First-principles data

Formula & Symmetry & Case & Theory & Remark & Isotropic component of the ¹⁷⁷Hf hyperfine tensor [MHz] & Axial part (A∥ − A$_{iso}$)/2 of the ¹⁷⁷Hf hyperfine tensor [MHz] \\
\hline
baddeleyite-type HfO$_{2}$ & - & (La$_{\mathrm{Hf}}$–Nb$_{\mathrm{Hf}}$) defect complex, charge +2, spin 1, about C1 symmetry, nucleus: Hf with 7 O at 2.00 to 2.42 Å, 7.44 Å from the atom with the most spin & r²SCAN on HSE06 geometries & the isotropic part lacks core polarization & -10.7 & 0.53 \\
HfZrO$_{4}$ & Pc, monoclinic & (Al$_{\mathrm{Zr}}$–Y$_{\mathrm{Zr}}$) defect complex, polar orthorhombic phase, Hf and Zr in alternate (001) planes, charge -1, spin 1/2, about C1 symmetry, nucleus: Hf with 7 O at 2.03 to 2.30 Å, 2.3 Å from the atom with the most spin & HSE06 & this charge is never the stable one; the isotropic part lacks core polarization & -9.82 & -0.26 \\
zircon-type HfSiO$_{4}$ & - & (B$_{\mathrm{Si}}$–Va$_{\mathrm{O}}$) defect complex, charge +2, spin 1/2, about Cs symmetry, nucleus: Hf with 7 O at 2.08 to 2.25 Å, 2.25 Å from the atom with the most spin & HSE06 & the isotropic part lacks core polarization & -16.6 & -0.84 \\